Computed values

Task: estimate the r2SCAN meta-GGA result for BeZr₂As (space group P2₁/m, No. 11).
Answer: plasma frequency 3.76 eV, rms Fermi velocity 4.46 ×10⁵ m/s, resistivity times mean free path 16.4 ×10⁻¹⁶ Ω m², lowest plasma frequency 2.65 eV, highest plasma frequency 4.94 eV and resistivity times mean free path along best axis 9.94 ×10⁻¹⁶ Ω m²

Q: What does r2SCAN+rVV10 give for SnBeTl₂Te₄ (space group I4̄2m, No. 121)?
A: The energy above hull is 28 meV/atom, the cohesive energy is 3.08 eV/atom, the density is 7.08 g/cm³ and the formation energy with spin-orbit coupling is -0.287 eV/atom.

Task: estimate the r2SCAN+rVV10 result for Bi₂Zr (space group Pnnm, No. 58).
Answer: bulk modulus 78 GPa

Task: estimate the r2SCAN+U result for Na2Co2TeO6 (space group C2/m).
Answer: mean Bader basin volume (Na) 8.2 Å³, mean Bader basin volume (Co) 9.4 Å³, mean Bader basin volume (Te) 8.6 Å³ and mean Bader basin volume (O) 14.6 Å³

Q: What does r2SCAN meta-GGA give for GaVHfN (space group P3̄m1, No. 164)?
A: The states at the Fermi level per eV per atom of its element (Hf 5d) is 0.32, the states at the Fermi level per eV per atom of its element (V 3d) is 0.75, the states at the Fermi level per eV per atom of its element (Ga 4s) is 0.011, the states at the Fermi level per eV per atom of its element (Ga 4p) is 0.12 and the states at the Fermi level per eV per atom of its element (N 2p) is 0.072.

Q: What does HSE06 hybrid DFT give for InNa₆Br₈ (space group Fm3̄m, No. 225)?
A: The computed least direct gap is 1.00 eV.

Task: estimate the r2SCAN meta-GGA result for ReSrF₆ (space group R3̄, No. 148).
Answer: electron density of states mass 44 m_e, effective density of conduction states at 300 K 7.2e+21 per cm³, distance to the next conduction band of its spin 0.00 eV, hole density of states mass 40 m_e, effective density of valence states at 300 K 6.3e+21 per cm³ and distance to the next valence band of its spin 0.01 eV

Task: estimate the r2SCAN+rVV10 shifted to the HSE06 gap result for HgCdTe2 (space group P3m1).
Answer: computed onset above band gap 0.05 eV, onset of direct absorption at 10 per μm 2.07 eV, direct absorption at 589 nm 11 per μm and efficiency of an ideal solar cell 0.5 μm thick by direct absorption 18.7 %